Simulation summary

According to r2SCAN, Ir on Zr's site in monoclinic ZrO2 [P21/c] (in its lowest form at each charge) (remark: the supercell may bias an open shell's anisotropy; not checked against measurements) has a slope of the formation energy with tensile biaxial strain in the (001) plane (charge 0) of 91 meV/% and a slope of the formation energy with tensile strain under uniaxial stress along [100] (charge 0) of -6 meV/%.
According to LDA, wurtzite AlN doped with 8.33% In on the cation sites (stress-free, one quasi-random Al44In4N48 cell, single domain) (remark: the same calculation in r2SCAN+rVV10 missed its lab check) has a piezoelectric constant d33 of 5.8 pm/V, a piezoelectric constant d31 of -2.5 pm/V, a piezoelectric constant d15 of -3.6 pm/V and a piezoelectric constant d33,f of a clamped film (along c) of 4.27 pm/V.
According to harmonic transition-state theory on RPBE//rev-vdW-DF2, cyclo[CH(O)CH2CH2CHCHCH2CH2CH]* → cod* + O* on Ru(0001) (cod: 1,5-cyclooctadiene) has a log10 of the forward rate constant in s⁻¹ (200 °C) of 5.0, a log10 of the forward rate constant in s⁻¹ (300 °C) of 6.5, a log10 of the forward rate constant in s⁻¹ (400 °C) of 7.5 and a log10 of the backward rate constant in s⁻¹ (300 °C, per site at unit coverages) of -2.1.
According to rev-vdW-DF2, the band of the rock of NH2 bonded to Al (3 modes per cell) at the reacting site after the step N-H* + MoO2Cl2 → N-MoO2Cl* + HCl on AlN(10-10) with NH2 and H coadsorbed one per site on all first-layer Al and N atoms respectively (0.9 nm² cell) (remark: not checked against measurements; the product may have lower forms; less sure, as it couples to atoms that were held) has an infrared intensity (per cell, field normal to the surface) of 1.0 km/mol.